1. LiMnO5P in No. 2: r²SCAN+U maximum local magnetic moment 2.43 μB, μ_0M 0.00 T, magnetic energy difference ΔE = E_other − E_FM (lowest-energy other order) -25 meV per magnetic atom
2. Fe2RbSe3 in No. 63: r2SCAN bulk modulus B_0 18 GPa
3. SnSc2O in No. 194: r²SCAN+rVV10 G 70 GPa, Young's modulus 176 GPa
4. CaLiN in No. 131: the study of doping limits (r²SCAN, against HSE06's band edges) n-type Fermi-level limit below E_C -0.86 eV, p-type dopability limit above the valence band edge 1.05 eV
5. Ti2Fe3Li5O10 in No. 2: r²SCAN+U maximum local magnetic moment 3.98 μB, μ_0M 0.00 T, magnetic energy difference ΔE = E_other − E_FM (lowest-energy other order) -1 meV per magnetic atom
6. AlGa3P4 in No. 215, (100) surface plane, sites: 1: the study of adsorption in the RPA (on RPBE's orbitals and r²SCAN's structures) adsorption energy of CO in the random phase approximation 0.01 eV
7. SnPdSm in No. 62: r2SCAN G 40 GPa, Young's modulus 104 GPa
8. CrB-type MnB: r2SCAN density 6.54 g/cm3, decomposition energy ΔE_d (compound minus competing phases) 11 meV/atom, cohesion energy 5.17 eV atom⁻¹, electronic DOS g(E_F) 0.31 per eV per atom [observed: MnB (Pnma): density = 6.2 g/cm³ (288 K)]
9. AgMgGaTe3 in I-42d: r²SCAN+rVV10 volume per atom 31.2 Å3/atom
10. Y2In in P63/mmc, (100) surface: r2SCAN vacuum work function 3.35 eV
11. C14 Laves phase Tc2Zr, (20-23) surface plane: r2SCAN surface energy σ 2.76 J/m^2
12. Ni4LaSb3O12 in No. 1, (10-1) surface plane: r2SCAN surface energy σ 1.07 J/m^2